reaction TiBr4* + H* → TiBr3* + HBr* on Al-terminated γ-TiAl(110) precovered with 8.8 H per nm², slab area 1.37 × 10⁻¹⁴ cm² per cell / harmonic transition-state theory on rev-vdW-DF2 (remark: this method missed its lab check on clean surfaces' barriers; the layer rearranges into a higher form than its reference, and a lower one may exist; the path's real top is probably higher; only an estimate, as no saddle converged; may be too fast, as any rise to the separated fragments isn't counted) / log10 of the forward rate constant in s⁻¹ (200 °C, per site at unit coverages): -13.1 / log10 of the forward rate constant in s⁻¹ (300 °C, per site at unit coverages): -8.4 / log10 of the forward rate constant in s⁻¹ (400 °C, per site at unit coverages): -5.0
the reaction Hf(NH)F4* → Hf(NH)F3* + F* on Hf/N-terminated HfN(100) / harmonic transition-state theory on optB88-vdW//rev-vdW-DF2 (remark: the same calculation in rev-vdW-DF2 missed its lab check on barriers) / log10 of the forward rate constant in s⁻¹ (200 °C): -0.5 / log10 of the forward rate constant in s⁻¹ (300 °C): 1.8 / log10 of the forward rate constant in s⁻¹ (400 °C): 3.5 / log10 of the backward rate constant in s⁻¹ (300 °C, per site at unit coverages): 5.8
surface reaction MoF₆(ads) + Zn(ads) → MoF₅(ads) + ZnF(ads) on Mo(110) bearing 14.3 preadsorbed Zn per nm², slab area 1.12 × 10⁻¹⁴ cm² per cell / harmonic transition-state theory on optB88-vdW//rev-vdW-DF2 (remark: the same calculation in rev-vdW-DF2 missed its lab check on clean surfaces' barriers; the barrier may be too low, as DFT didn't follow the whole path; DFT didn't follow the whole path; may be too fast, as any rise to the separated fragments isn't counted) / log10 of the forward rate constant in s⁻¹ (200 °C, per site at unit coverages): 7.9 / log10 of the forward rate constant in s⁻¹ (300 °C, per site at unit coverages): 8.5 / log10 of the forward rate constant in s⁻¹ (400 °C, per site at unit coverages): 9.0
reaction Co(tmeda)Cl2* + Si(CH3)3* → Co(tmeda)Cl* + SiCl(CH3)3* on Co(0001), tmeda: tetramethylethylenediamine / harmonic transition-state theory on RPBE//rev-vdW-DF2 (remark: a bond is so stretched that an adsorbate may be little more than its pieces; the barrier may be far too high, as the path may not begin at the reactant's lowest pose; the path may not begin at the reactant's pose; only an estimate, as no saddle converged) / log10 of the forward rate constant in s⁻¹ (200 °C, per site at unit coverages): -6.2 / log10 of the forward rate constant in s⁻¹ (300 °C, per site at unit coverages): -2.7 / log10 of the forward rate constant in s⁻¹ (400 °C, per site at unit coverages): -0.4
reaction Ni(EtCp)2* → Ni(EtCp)* + (EtCp)* on Ni/Si-terminated NiSi(111) precovered with 2.6 N(CH3)2 per nm², slab area 1.54 × 10⁻¹⁴ cm² per cell / harmonic transition-state theory on optB88-vdW//rev-vdW-DF2 (remark: the same calculation in rev-vdW-DF2 missed its lab check on clean surfaces' barriers; a lower path may have been missed; only an estimate, as no saddle converged; may be too fast, as any rise to the separated fragments isn't counted) / log10 of the forward rate constant in s⁻¹ (200 °C): -1.8 / log10 of the forward rate constant in s⁻¹ (300 °C): 0.8 / log10 of the forward rate constant in s⁻¹ (400 °C): 2.6
reaction Pt(CH3)2(cod)* → Pt(CH2)(CH3)(cod)* + H* on Pt(111), cod: 1,5-cyclooctadiene / harmonic transition-state theory on r2SCAN+rVV10//rev-vdW-DF2 (remark: the same calculation in rev-vdW-DF2 missed its lab check on barriers; it probably has a faster way to split) / log10 of the forward rate constant in s⁻¹ (200 °C): 6.2 / log10 of the forward rate constant in s⁻¹ (300 °C): 7.4 / log10 of the forward rate constant in s⁻¹ (400 °C): 8.3 / log10 of the reaction probability per collision from the gas (300 °C): 0.0
reaction Pt(CH3)3(Cp)* → Pt(CH3)3* + (Cp)* on Si-terminated PtSi(011) (axes b < a < c) precovered with 3.8 CH3 per nm², slab area 1.58 × 10⁻¹⁴ cm² per cell / harmonic transition-state theory on optB88-vdW//rev-vdW-DF2 (remark: the same calculation in rev-vdW-DF2 missed its lab check on clean surfaces' barriers; the barrier may be too high, as the path starts above the reactants' lowest state; the saddle has no imaginary mode on a rigid slab; may be too fast, as any rise to the separated fragments isn't counted; further bonds break past the saddle) / log10 of the forward rate constant in s⁻¹ (200 °C): 1.2 / log10 of the forward rate constant in s⁻¹ (300 °C): 3.2 / log10 of the forward rate constant in s⁻¹ (400 °C): 4.7 / log10 of the reaction probability per collision from the gas (300 °C, if the layer doesn't block it): -1.4
reaction HF* → F* + H* on Si-terminated MnP-type RhSi(011) (axes b < a < c) precovered with 10.1 F per nm², slab area 1.58 × 10⁻¹⁴ cm² per cell / harmonic transition-state theory on rev-vdW-DF2 (remark: this method missed its lab check on clean surfaces' barriers; the surface itself rearranges; the layer rearranges into a lower form than its reference; the layer has a lower arrangement that the search missed; counts from the reactant's rearranged layer; the top may be too high, as its layer is in a higher form than the reactant's; may include a further rebuilding of the surface) / log10 of the forward rate constant in s⁻¹ (200 °C): 8.5 / log10 of the forward rate constant in s⁻¹ (300 °C): 9.2 / log10 of the forward rate constant in s⁻¹ (400 °C): 9.7
CH₃CH₂OH* → CH₃CH₂O* + H* step on the (0001) facet of Ru precovered with 1.3 hfac per nm², 1.59 nm² cell, hfac: hexafluoroacetylacetonate / harmonic transition-state theory on optB88-vdW//rev-vdW-DF2 (remark: the same calculation in rev-vdW-DF2 missed its lab check on clean surfaces' barriers; the barrier may be too high, as the path starts above the reactants' lowest state) / log10 of the forward rate constant in s⁻¹ (200 °C): 2.1 / log10 of the forward rate constant in s⁻¹ (300 °C): 4.0 / log10 of the forward rate constant in s⁻¹ (400 °C): 5.4 / log10 of the backward rate constant in s⁻¹ (300 °C, per site at unit coverages): -0.3
breakdown of CHC already adsorbed on rhodium (100) into CH* and adsorbed C / harmonic transition-state theory on rev-vdW-DF2 (remark: this method missed its lab check on barriers) / log10 of the forward rate constant in s⁻¹ (200 °C): 1.2 / log10 of the forward rate constant in s⁻¹ (300 °C): 3.2 / log10 of the forward rate constant in s⁻¹ (400 °C): 4.6 / log10 of the backward rate constant in s⁻¹ (300 °C, per site at unit coverages): -4.4
reaction Ru(chd)(CO)3* → Ru(chd)(CO)2* + CO* on Al-terminated RuAl(100) precovered with 4.3 C2H5 per nm², 1.61 nm² cell, chd: 1,3-cyclohexadiene / harmonic transition-state theory on rev-vdW-DF2 (remark: this method missed its lab check on clean surfaces' barriers; the saddle has no imaginary mode on a rigid slab; DFT didn't follow the whole path; may be too fast, as any rise to the separated fragments isn't counted) / log10 of the forward rate constant in s⁻¹ (200 °C): -2.9 / log10 of the forward rate constant in s⁻¹ (300 °C): -0.8 / log10 of the forward rate constant in s⁻¹ (400 °C): 0.7 / log10 of the reaction probability per collision from the gas (300 °C, if the layer doesn't block it): -13.7
MoF₆* → MoF₅* + F* on Mo-precovered, Si-terminated Mo₃Si(110) (17.7 Mo/nm²), slab area 1.35 × 10⁻¹⁴ cm² per cell / harmonic transition-state theory on RPBE//rev-vdW-DF2 (remark: it may split as it lands; no saddle, as the path falls straight to the products; may be too fast, as any rise to the separated fragments isn't counted) / log10 of the forward rate constant in s⁻¹ (200 °C): 12.4 / log10 of the forward rate constant in s⁻¹ (300 °C): 12.5 / log10 of the forward rate constant in s⁻¹ (400 °C): 12.5
CH₃CH₂CH₂(ads) → CH₃CHCH₂(ads) + H(ads) on the Ir(100) surface / harmonic transition-state theory on r2SCAN+rVV10//rev-vdW-DF2 (remark: the same calculation in rev-vdW-DF2 missed its lab check on barriers) / log10 of the forward rate constant in s⁻¹ (200 °C): 11.6 / log10 of the forward rate constant in s⁻¹ (300 °C): 11.8 / log10 of the forward rate constant in s⁻¹ (400 °C): 11.9 / log10 of the backward rate constant in s⁻¹ (300 °C, per site at unit coverages): 4.6
the reaction Al(N(CH3)2)3* + CuI* → Al(N(CH3)2)3I* + Cu* on Al/Cu-terminated η2-CuAl(001) (axes b < c < a) / harmonic transition-state theory on optB88-vdW//rev-vdW-DF2 (remark: the same calculation in rev-vdW-DF2 missed its lab check on barriers; the barrier may be too low, as DFT didn't follow the whole path) / log10 of the forward rate constant in s⁻¹ (200 °C, per site at unit coverages): -0.6 / log10 of the forward rate constant in s⁻¹ (300 °C, per site at unit coverages): 1.6 / log10 of the forward rate constant in s⁻¹ (400 °C, per site at unit coverages): 3.1 / log10 of the backward rate constant in s⁻¹ (300 °C, per site at unit coverages): 6.7
C₂H₅(ads) → C₂H₄(ads) + H(ads) on C54-TiSi₂(131) (Si/Ti termination, a < b < c) / harmonic transition-state theory on r2SCAN+rVV10//rev-vdW-DF2 (remark: the same calculation in rev-vdW-DF2 missed its lab check on barriers) / log10 of the forward rate constant in s⁻¹ (200 °C): 6.7 / log10 of the forward rate constant in s⁻¹ (300 °C): 7.9 / log10 of the forward rate constant in s⁻¹ (400 °C): 8.8 / log10 of the backward rate constant in s⁻¹ (300 °C, per site at unit coverages): 9.0
CCHCHCCHC* decomposition to CHCHCCHC* + C* on Mo/Si-terminated MoSi₂ (110) of the tetragonal polymorph / harmonic transition-state theory on optB88-vdW//rev-vdW-DF2 (remark: the same calculation in rev-vdW-DF2 missed its lab check on barriers; the barrier may be too low, as DFT didn't follow the whole path) / log10 of the forward rate constant in s⁻¹ (200 °C): -2.7 / log10 of the forward rate constant in s⁻¹ (300 °C): 0.0 / log10 of the forward rate constant in s⁻¹ (400 °C): 2.0 / log10 of the backward rate constant in s⁻¹ (300 °C, per site at unit coverages): 3.7